Sr5Mg (P4/mmm) by PET-OMat-S (machine-learned potential) -> second-order elastic constant C44 11.24 GPa, polycrystalline Poisson's ratio ν (Hill average) 0.255, longitudinal wave speed cL in a polycrystal 2.988 km s⁻¹, transverse acoustic velocity vT in polycrystalline form 1.714 km s⁻¹, θD from elastic constants 155.0 K
MgCu2In2S5 (Cm), +1.5% equibiaxial strain in (010) by r2SCAN -> strain energy per atom 3.597 meV per atom, direction-averaged in-plane stress σip (positive for tension) 1.774 GPa
YAuC2 (Amm2) by SCAN (remark: doubtful: it includes the strain energy of another functional's geometry) -> formation energy from the elements 0.13 eV/atom
CdMgZn3STe4 (Cm) by MACE-MPA-0 (machine-learned potential) -> bulk modulus B0 44 GPa
LaAuGa6 (P4/mmm), +2% biaxial strain in (100), no Poisson relaxation by PBEsol -> lowest optical phonon frequency at Γ (imaginary shown as negative) 45.95 cm-1
Ga3AlBAs5 (Imm2) by HSE06 -> theoretical direct gap Eg,dir 1.275 eV
Ta4N2PAs (P-6m2) by PBEsol -> density 13.29 g cm⁻³, mean nearest-neighbour (NN) spacing 2.282 Å, a 3.258 Å, unit-cell edge length c 11.66 Å, ⟨d⟩ from the Ta site to its 3 NNs 2.183 Å
Ru4CoAl5 (P4/mmm) by r2SCAN -> volume per atom 12.9 Å³/atom
Pb3CdTeS3 (Pmmm) by PBEsol -> volume per atom 26.4 Å³/atom
Sc2Se3 (Immm) by PBEsol -> formation energy from the elements -1.70 eV/atom
Sr2Bi2O7 (Imma), +0.5% equibiaxial strain in (010) by PBEsol (remark: without LO-TO splitting) -> highest optical phonon frequency at Γ 650 cm-1
Ba2SnBi (P4/mmm) by HSE06 -> theoretical E_gap 0.00 eV
GeSiO4 (Cmmm), pressurized to 8 GPa by HSE06+BSE -> index of refraction n at a wavelength of 589 nm accounting for electron-hole attraction 1.910
LaAuAl (Imm2) by PET-OMat-S (machine-learned potential) -> θD from elastic constants 216.2 K
NbGaN2 (P3m1) by PBEsol (remark: doubtful) -> formation energy from the elements -0.52 eV/atom
NaCuC2 (P4/mmm) by rev-vdW-DF2 -> Hill shear modulus 21.95 GPa, Hill-averaged Young's modulus 56.65 GPa, second-order elastic constant C11 44.72 GPa, second-order elastic constant C12 14.30 GPa, second-order elastic constant C13 2.72 GPa
MgCd3SeSTe2 (Pm) by r2SCAN+D4 -> volume per atom 30.1 Å³/atom
ZnZr2Sn (I4/mmm), on the lattice of MgZr2Sn by PBEsol -> intrinsic resistivity at 300 K 22.5 μΩ·cm
NaZrS2 (R-3m) by OFR2 -> near-Fermi-level density of states (DOS, window half-width ≈ 0.2 eV) 0.393 states/eV per atom, ⟨vF⟩ 5.165 10⁵ m/s
Ge5SSe3Te (R3m), pressurized to 3 GPa by MACE-MPA-0 (machine-learned potential) (remark: doubtful: this method may have relaxed the cell to another structure than the given one) -> volume per atom 22.0 Å³/atom
Mn5Fe (Cmmm) by SevenNet-0 (machine-learned potential) -> volume per atom 10.8 Å³/atom
MgPbCdSnTe4 (P2/m) by BEEF-vdW -> transverse acoustic velocity vT in polycrystalline form 1.752 km s⁻¹, θD from elastic constants 183.5 K
TaNbIn (I4mm) by SOGGA -> volume per atom 18.6 Å³/atom
RuSn2 (I4/mcm), +1% biaxial strain in the (110) plane by PBEsol -> near-Fermi-level density of states (DOS, window half-width ≈ 0.2 eV) 0.649 states/eV per atom, strain energy per atom 2.943 meV per atom, direction-averaged in-plane stress σip (positive for tension) 2.387 GPa